## ordered Ta0.5Nb0.5C (P-6m2, #187), under 5 GPa pressure
DFT-PBE results
cell volume per atom: 12.9 Å³ per atom

## TaVN2 (P-6m2, #187)
revTPSS results
cell volume per atom: 9.8 Å³ per atom

## In2GaAlSb4 (Pmm2, #25)
PET-OMat-S (machine-learned potential) results
cell volume per atom: 33.2 Å³ per atom

## cubic perovskite rubidium germanium iodide, under 1.5 GPa pressure
DFT (LDA) results
theoretical lowest direct bandgap: 0.259 eV